{"formula": "rutile stannic oxide", "case": "under biaxial strain of +0.5% in the (001) plane", "xc": "LAK", "calculated minimum direct energy gap [eV]": 1.630, "experiment": "unstrained SnO2 (rutile, P42/mnm): band gap = 3.5 eV"}